DFT results

Q: What does r2SCAN molecular dynamics give for the recoil ejection of S from the surface of pristine Cu(110) after an uptake of 5.6 S atoms nm⁻² (single trajectory, topmost S bonded to 5 Cu atoms of the slab and given 5.351 eV of kinetic energy along the outward normal, 0.72 nm² supercell, T = 0 K)?
A: The sulfur height increase Δh at 9.41 fs is 0.52 angstrom, the sulfur height increase Δh at 20.47 fs is 1.05 angstrom, the sulfur height increase Δh at 34.8 fs is 1.58 angstrom, the sulfur height increase Δh at 50.97 fs is 2.02 angstrom, the sulfur height increase Δh at 75.64 fs is 2.52 angstrom and the sulfur height increase Δh at 109.61 fs is 3.03 angstrom.